Crystal, Symmetry, Case, Method, Remark, Result
cubic RhAl, Pm-3m, "self-supporting film (orientation (110), thickness 5.05 nm), 24-monolayer film, J ∥ [001], 300 K", PBEsol + non-self-consistent spin-orbit coupling on rescaled r2SCAN geometries, not checked against measurements, ballistic conductance per width 31.2 G₀/nm; ballistic conductance per cross-sectional area 0.479 ×10¹⁵ S/m²; ratio to the bulk's ballistic conductance per area 1.00; ratio to the bulk's conductivity (at the same constant relaxation time) 0.866
gaseous CoH(CO)2, -, name: dicarbonylhydridocobalt, binary-encounter-Bethe (BEB) theory on G0W0 levels//ωB97X-D3(BJ), not checked against measurements, total electron-impact ionization cross section at 70 eV 9.91 Å²; total electron-impact ionization cross section at 100 eV 10.3 Å²; total electron-impact ionization cross section at 200 eV 9.17 Å²; total electron-impact ionization cross section at 500 eV 6.03 Å²; total electron-impact ionization cross section at 1000 eV 3.85 Å²
monoclinic HfO₂, -, "scandium–lanthanum complex (Sc_Hf–La_Hf), charge -1, spin 1/2, about C1 symmetry, nucleus: O with 3 Hf at 2.04 to 2.13 Å, 4.88 Å from the atom with the most spin", HSE06 hybrid DFT, this charge is never the stable one, isotropic ¹⁷O hyperfine coupling a -3.21 MHz; axial ¹⁷O hyperfine coupling b (A∥ = a + 2b) -2.84 MHz; quadrupole coupling eQVzz/h of ¹⁷O 0.74 MHz; field-gradient asymmetry η 0.79; net spin on the atom (in its Voronoi cell) 0.015 electrons; net p spin on the atom (in its PAW sphere) 0.013 electrons
Si vacancy with N in place of C beside it near the interface of SiO2 on the polar faces of 4H-SiC, -, "3.2 Å from the SiO₂/4H-SiC(0001) Si-face interface (interface 1), on the 4H-SiC side", HSE06 hybrid DFT, one site in one model; this method missed its lab check, isotropic C-13 hyperfine coupling of the atom with the most spin (charge state -2) 116.5 MHz
amorphous In-Ga-Zn oxide (In:Ga:Zn = 10:1:1), -, "O atom (neighbours In at 2.05 Å (which has 5 O), In at 2.11 Å (5 O), In at 2.12 Å (6 O)), defect-free, quenched sample 7, 1 eV broadening, energy scale calibrated to ZnO's measured peak", LAK with a full core hole on r2SCAN geometries, such values missed their lab check; a learned potential made the glass, onset of the O K-edge absorption (where the cross-section reaches 0.25 Mb) 530.67 eV; centroid of the O K-edge absorption (over 528 to 548 eV) 538.22 eV; peak energy of the O K-edge absorption (1st of 4 peaks) 533.8 eV; peak energy of the O K-edge absorption (2nd of 4 peaks) 537.2 eV; peak energy of the O K-edge absorption (3rd of 4 peaks) 539.3 eV; peak energy of the O K-edge absorption (4th of 4 peaks) 543.4 eV
HCOOH* → CHOH* + O* on Ir(211) at a MeCp precoverage of 1.6 nm⁻², -, slab area 1.82 × 10⁻¹⁴ cm² per cell, optB88-vdW//rev-vdW-DF2, the same calculation in rev-vdW-DF2 missed its lab check on clean surfaces' barriers, activation barrier from the adsorbed reactant 0.56 eV; reverse activation barrier from the separately adsorbed products 1.20 eV
amorphous SiO₂ surface carrying 4.1 × 10¹⁴ OH/cm², -, "band of the antisymmetric C-H stretch of CH2 bonded to two C (mixed with the antisymmetric C-H stretch of CH2 bonded to C and Si; one mode per cell) at the reacting site before the step O-H* + O-Si(nPr)Cl2* → (O)2Si(nPr)Cl* + HCl (earlier: Si(nPr)Cl3 binds at O-H and loses Cl as HCl), computational cell 1.5 nm² in area", r2SCAN+rVV10, "one small patch, and a learned potential made the glass", mean length of the stretching bonds 1.095 Å; Cartesian force constant between the bond's two atoms (along the bond) 29.2 eV/Å²; share of the named motion in the band 59 %
clean (100) surface of TiN, -, "C atom (bonded to 3 H and C; one of 2 alike) of intact adsorbed iPrOH, adsorbate coverage of 0.86 per nm²", RPBE ΔSCF on r2SCAN+rVV10 geometries, not checked against measurements; the hole is probably overscreened in this small cell, "core-level C 1s binding-energy shift (relative to C bonded to 3 H and C in gaseous iPrOH, a mean over 2 such atoms, after adding the adsorbate-free surface's work function) -1.70 eV"